rhombohedral Li3Mg3In2 (R3m, #160) / r2SCAN / interband part of Im ε(ω) at a photon energy of 0.5 eV: 43 / interband part of Im ε(ω) at a photon energy of 0.75 eV: 11 / interband part of Im ε(ω) at a photon energy of 1 eV: 4.8 / interband part of Im ε(ω) at a photon energy of 1.25 eV: 3.9 / interband part of Im ε(ω) at a photon energy of 1.5 eV: 5.5 / interband part of Im ε(ω) at a photon energy of 2 eV: 42